Simulation summary

crystal, space group, system, theory, remark, surface energy per unit area [J/m2]
Sc3Cu, Immm, "(010)-oriented surface, film thickness 7.1 Å", vdW-DF2, doubtful: it includes the strain energy of another functional's geometry, 1.01